Calculated properties

According to harmonic transition-state theory on optB88-vdW//rev-vdW-DF2, the loss of one H atom from adsorbed CH3CH2I to the Rh(111) surface, leaving CH2CH2I* and H*, at a PF3 precoverage of 3.0 per nm² (A = 1.01 nm²) (remark: the same calculation in rev-vdW-DF2 missed its lab check on clean surfaces' barriers; an adsorbed state may be short-lived; further bonds break past the saddle) has a log10 of the backward rate constant in s⁻¹ (300 °C, per site at unit coverages) of 9.0.
At the harmonic transition-state theory on r2SCAN+rVV10//rev-vdW-DF2 level, the reaction IrCp(CO)2* → IrCp(CO)* + CO* on Ir(211) (remark: the same calculation in rev-vdW-DF2 missed its lab check on barriers; an adsorbate's ring lies on the surface, and has nearly left its metal; it probably has a faster way to split) shows a log10 of the backward rate constant in s⁻¹ (300 °C, per site at unit coverages) of 5.0.
According to harmonic transition-state theory on rev-vdW-DF2, BBr2* dissociation to BBr* + Br* at the (110) surface of molybdenum (remark: this method missed its lab check on barriers; no saddle, as the path falls straight to the products; a reactant or product has no intact minimum) has a log10 of the backward rate constant in s⁻¹ (300 °C, per site at unit coverages) of 0.7.
According to harmonic transition-state theory on RPBE//rev-vdW-DF2, the dissociation of SiCl2F2* into SiClF2* and Cl* on the Si-terminated HfSi(210) surface (lattice parameters b < c < a) (remark: DFT didn't follow the whole path) has a log10 of the backward rate constant in s⁻¹ (300 °C, per site at unit coverages) of -4.5 and a log10 of the reaction probability per collision from the gas (300 °C) of -9.7.
At the harmonic transition-state theory on optB88-vdW//rev-vdW-DF2 level, the reaction NiCp(NO)* + H* → Ni(NO)* + CpH* on Al-terminated Ni2Al3(10-11) (remark: the same calculation in rev-vdW-DF2 missed its lab check on barriers; a ligand is bound by another atom than usual; probably too high; only an estimate, as no saddle converged) shows a log10 of the backward rate constant in s⁻¹ (300 °C, per site at unit coverages) of -6.8.
At the harmonic transition-state theory on RPBE//rev-vdW-DF2 level, the elementary step SiH3Cl* → SiH2Cl* + H* on δ-phase Ni2Si(100) in the b < a < c axis setting (Ni termination) with Si pre-adsorbed at 13.4 per nm² (A = 1.05 nm²) (remark: the surface itself rearranges) shows a log10 of the backward rate constant in s⁻¹ (300 °C, per site at unit coverages) of -3.8 and a log10 of the reaction probability per collision from the gas (300 °C) of -10.4.
According to harmonic transition-state theory on optB88-vdW//rev-vdW-DF2, the reaction Si3H8* + Br* → SiH3SiH2SiH2* + HBr* on Si-terminated Mo3Si(110) precovered with 7.4 Br per nm² (1.35 nm² cell) (remark: the same calculation in rev-vdW-DF2 missed its lab check on clean surfaces' barriers; the barrier may be too high, as the path starts above the reactants' lowest state; the layer rearranges into a higher form than its reference, and a lower one may exist) has a log10 of the backward rate constant in s⁻¹ (300 °C, per site at unit coverages) of -5.3.
According to harmonic transition-state theory on optB88-vdW//rev-vdW-DF2, the reaction Ru(dmbd)(CO)3* → Ru(dmbd)(CO)2* + CO* on Ru(10-15) (dmbd: 2,3-dimethylbutadiene) (remark: the same calculation in rev-vdW-DF2 missed its lab check on barriers; a bond is so stretched that an adsorbate may be little more than its pieces; an earlier saddle may be higher; it probably has a faster way to split) has a log10 of the backward rate constant in s⁻¹ (300 °C, per site at unit coverages) of 2.1.
At the harmonic transition-state theory on rev-vdW-DF2 level, the SiH2I–I bond-breaking step SiH2I2* → SiH2I* + I* on Si-terminated C54-TiSi2(111) with 5.9 I nm⁻² preadsorbed (A = 1.36 nm²) (remark: this method missed its lab check on clean surfaces' barriers; the surface itself rearranges; the layer has a lower arrangement that the search missed) shows a log10 of the backward rate constant in s⁻¹ (300 °C, per site at unit coverages) of 0.7.
According to harmonic transition-state theory on r2SCAN+rVV10//rev-vdW-DF2, the reaction Co(Me-amd)2* + O* → Co(Me-amd)* + CH3NC(CH3)(O)NCH3* on Co(0001) (Me-amd: N,N'-dimethylacetamidinate) (remark: the same calculation in rev-vdW-DF2 missed its lab check on barriers; the saddle has no imaginary mode on a rigid slab; its magnetic state may differ from rev-vdW-DF2's; the barrier may be too low, as DFT didn't follow the whole path; DFT didn't follow the whole path) has a log10 of the backward rate constant in s⁻¹ (300 °C, per site at unit coverages) of 12.6.
According to harmonic transition-state theory on r2SCAN+rVV10//rev-vdW-DF2, the decomposition of surface-bound SiH2Cl2 to surface-bound SiH2Cl and Cl on Si-terminated IrSi(011) (b < a < c) bearing an Si precoverage of 7.6 per nm² (A = 1.57 nm²) (remark: the same calculation in rev-vdW-DF2 missed its lab check on clean surfaces' barriers; the surface itself rearranges) has a log10 of the backward rate constant in s⁻¹ (300 °C, per site at unit coverages) of -2.0.
At the harmonic transition-state theory on r2SCAN+rVV10//rev-vdW-DF2 level, *SiCl3N(C(CH3)(NCH3))(CH3) → *Me-amd + *SiCl3 on CoSi2(110) (Co/Si-term.) (Me-amd: N,N'-dimethylacetamidinate) (remark: the same calculation in rev-vdW-DF2 missed its lab check on barriers; the saddle is mainly another motion than the bond's breaking) shows a log10 of the backward rate constant in s⁻¹ (300 °C, per site at unit coverages) of -7.9 and a log10 of the reaction probability per collision from the gas (300 °C) of -5.1.
According to harmonic transition-state theory on optB88-vdW//rev-vdW-DF2, the formation of Co(TMEDA)Cl* and AlCl4* from Co(TMEDA)Cl2* and AlCl3* over Al/Co-terminated CoAl(110) (tmeda: tetramethylethylenediamine) (remark: the same calculation in rev-vdW-DF2 missed its lab check on barriers; a bond is so stretched that an adsorbate may be little more than its pieces; the program warned about an electronic state; only an estimate, as no saddle converged; further bonds break past the saddle) has a log10 of the backward rate constant in s⁻¹ (300 °C, per site at unit coverages) of 0.2.
At the harmonic transition-state theory on RPBE//rev-vdW-DF2 level, the reaction CF2CCHC(CF2)O* → CFCCHC(CF2)O* + F* on Al/Cu-terminated θ-CuAl2(101) (remark: the surface itself rearranges) shows a log10 of the backward rate constant in s⁻¹ (300 °C, per site at unit coverages) of -3.9.
At the harmonic transition-state theory on RPBE//rev-vdW-DF2 level, the formation of CH2CCH* and H* from CH2CHCH* on the Al/Rh-terminated RhAl(110) slab with Al(CH3) preadsorbed at a surface density of 5.9 nm⁻² (A = 1.01 nm²) (remark: an adsorbed state may be short-lived; the barrier may be far too high, as the path may not begin at the reactant's lowest pose; the layer rearranges into a higher form than its reference, and a lower one may exist; only an estimate, as no saddle converged) shows a log10 of the backward rate constant in s⁻¹ (300 °C, per site at unit coverages) of 6.7.
According to harmonic transition-state theory on optB88-vdW//rev-vdW-DF2, Si3H8* + Cl* ⟶ SiH3SiH2SiH2* + HCl* on the mixed Ni-Si termination of NiSi(010) with axes b < a < c (remark: the same calculation in rev-vdW-DF2 missed its lab check on barriers; an adsorbate has partly split) has a log10 of the backward rate constant in s⁻¹ (300 °C, per site at unit coverages) of 6.4.